amorphous Ga-Zn mixed oxide with a molar Ga-to-Zn ratio of 1:5, Zn atom (bonded to 4 O at 1.94 to 2.06 Å) (the higher in coupling of 2 such), defect-free, melt-quenched sample 3 by HSE06 on r2SCAN geometries (remark: such values missed their lab check; a learned potential made the glass) => nuclear quadrupole coupling constant C_Q of ⁶⁷Zn 20.3 MHz